cluster of 2 Pd atoms on Mo(110), minimum-energy configuration found, non-reacted with the surface by GGA-PBEsol (remark: the same calculation in r2SCAN+rVV10 missed its lab check) → average adatom–adatom binding energy per atom of the cluster, isolated-adatom reference (positive = attractive) 0.07 eV, energy cost of splitting off one atom as an isolated adatom 0.14 eV, formation energy per atom with respect to bulk metal -0.44 eV, per-atom atomization energy of the supported cluster, to free atoms and the bare surface 4.89 eV
breakdown of CH2C(CH2)N already adsorbed on copper (111) into CH2CN* and CH2* by rev-vdW-DF2 → length of the breaking C-C bond at the TS 2.39 Å, modulus of the imaginary harmonic frequency of the transition structure on a rigid slab 214 cm^-1, net QTAIM charge on the adsorbate in the transition state -1.06 e, ZPE correction to E_a,fwd -0.15 eV
Si(100)-(2×1), with one Cl on each dimer atom, etch step (*Ge)2(*SiCl)SiCl + Cl(g) → (*Ge)2SiCl2 + *SiCl• (Cl• breaking the Si-Si dimer bond; Ge in place of two of the site's Si neighbours), 1.18 nm² cell by r2SCAN+rVV10 (remark: without the halogen atom's spin-orbit coupling) → change in zero-point energy on adsorption, before reaction 0.01 eV
bare W(110), tetrakis(dimethylamido)zirconium adsorbed on a full inhibitor layer of butanethiol (bound by BuSH → C4H9* + S* + ½ H2; 2.7 per nm²), 1.48 nm² cell by r2SCAN+rVV10 → minimum interatomic distance between H of the adsorbed molecule and S of the inhibitor layer 2.68 Å, z-position of the precursor Zr relative to the top heavy atom of the undisturbed layer 1.8 Å, Bader net charge of the adsorbate 0.00 e
the reaction CH3NH2* → CH2NH2* + H* on Si-terminated CoSi2(111) by harmonic transition-state theory on r2SCAN+rVV10//rev-vdW-DF2 (remark: the same calculation in rev-vdW-DF2 missed its lab check on barriers) → log10 k_f(200 °C) in s⁻¹ -1.3, log10 k_f(300 °C) in s⁻¹ 1.0, log10 k_f(400 °C) in s⁻¹ 2.6, log10 of the site-normalized backward rate constant in s⁻¹ at unit coverages, 300 °C 4.5, log10 of the reaction probability per incident gas molecule at 300 °C -4.2
the gas-phase reaction [ZnH(NMe2)]2 → 2 ZnH(NMe2) by ωB97M-V//PBE0-D3(BJ) (remark: not checked against measurements) → enthalpy of dissociation at 298 K 135.1 kJ/mol, reaction Gibbs free energy at 298 K and 1 bar 82 kJ/mol, reaction Gibbs free energy at 500 K and 1 bar 45 kJ/mol, reaction Gibbs free energy at 700 K and 1 bar 10 kJ/mol
gas-phase reaction SiF4(PH3) → SiF4 + PH3 by ωB97M(2)//PBE0-D3(BJ) (remark: not checked against measurements; a ligand is only loosely held) → enthalpy of bond dissociation at 298 K 2.5 kJ/mol
indium gallium oxide (amorphous, 1 In per 5 Ga), O atom (bonded to 3 Ga; 3.94 Å from the defect) at interstitial H (charge +1; as a hydroxyl; nearest metals Ga at 2.4 Å, Ga at 2.5 Å, In at 2.5 Å, Ga at 2.8 Å and Ga at 2.9 Å) by HSE06 on r2SCAN geometries (remark: such values missed their lab check; a learned potential made the glass) → nuclear quadrupole coupling constant C_Q of ¹⁷O 6.34 MHz
bare Ru(0001) slab, B atom (in BH2; bonded to 2 H, and to 3 Ru of the surface) of the adsorbed product of the step BH3 → BH2* + H*, coverage 0.99 × 10¹⁴ cm⁻² by r2SCAN+rVV10 (remark: the product may have lower forms) → interatomic distance between bonded B and H atoms 1.32 Å, smallest r(B–Ru) to a substrate atom 2.06 Å, length of the longest bond from boron to surface ruthenium 2.09 Å, vertical offset Δz from the highest non-H atom of the pre-adsorption surface 1.3 Å
gaseous SiH(OH), name: hydrido(hydroxo)silicon by ωB97M-V//ωB97X-D3(BJ) → multiplicity of the most stable spin state 1
beta-silicon nitride, Ge_i defect, in the energetically most favorable arrangement on its migration route by GGA-PBEsol (remark: not checked against measurements) → lowest eigenvalue of the elastic dipole tensor in charge state 0 (positive for lattice expansion) 3.9 eV, middle principal value of the elastic dipole tensor P_ij at q = 0 (positive = expands the crystal) 8.0 eV, P_1 in the 0 charge state (elastic dipole principal values ordered P_1 ≥ P_2 ≥ P_3, positive for dilatation of the crystal) 8.0 eV
polar orthorhombic (Pca21) HfO2 with Ca on 3.12% of the cation sites and compensating vacancies on 1.56% of the O sites, (001) film at +2% biaxial strain, one quasi-random Hf31CaO63 cell, single domain, axis 1 the long one and 3 along the polarization as counted from fluorite by r²SCAN (remark: not checked against measurements) → e33 piezoelectric coefficient -2.02 C/m2, e31 piezoelectric coefficient -3.45 C/m2, e32 piezoelectric coefficient -1.99 C/m2, e15 piezoelectric coefficient -0.68 C/m2, e24 piezoelectric coefficient 0.32 C/m2
aqueous [Ta(CH3O3S)(OH)4(H2O)] complex, octahedral, singlet, ligand bound by 1 sulfuryl O; ligand, in any protonation state: methanesulfonate by B3LYP-D4/C-PCM with 12 explicit outer waters → mean bond length from Ta to the ligand's sulfuryl O 2.189 Å, ⟨r(Ta–O_OH)⟩ 1.931 Å, mean bond length ⟨Ta–O_w⟩ 2.213 Å, no. of H-bonds donated to outer H₂O 5, H-bond count with outer waters (solute as acceptor) 4
TiCl4 adsorbate on a hydroxylated In2O3(111) surface (bixbyite structure) with a bridging OH coverage of 3.4 per nm², 0.56 intact molecules per nm² by r2SCAN+rVV10 (remark: a bond of the surface opens) → net atoms-in-molecules (Bader) charge on the adsorbate -0.45 e, vacuum level shift ΔE_vac due to adsorption 0.93 eV
wurtzite zinc oxide, Cu_Zn-V_Zn associate, charge +1, spin 2, about C1 symmetry, nucleus: O with 1 Cu at 1.82 Å and 2 Zn at 1.95 Å, 1.82 Å from the atom with the most spin by DD-PBE0 on HSE06 geometries (remark: the ground state is unsure; sensitive to the k-mesh) → isotropic ¹⁷O hyperfine constant A_iso -8.24 MHz, axial component of the ¹⁷O hyperfine tensor, (A∥ − A_iso)/2 -13.9 MHz, ¹⁷O quadrupole coupling constant -5.21 MHz, integrated spin magnetization in the atom's Voronoi volume 0.407 electrons
gaseous TaCl4I⁻, doublet, anion of: tetrachloroiodotantalum by ωB97X-D3(BJ) → shortest Ta–Cl bond length (central atom to ligand) 2.318 Å, largest Ta–Cl separation between centre and ligand 2.398 Å, d(Ta–I) 2.751 Å, smallest ∠(Cl–Ta–Cl) 90 °, maximum bond angle θ(Cl-Ta-Cl) 125 °, θ_min(Cl–Ta–I) 90 °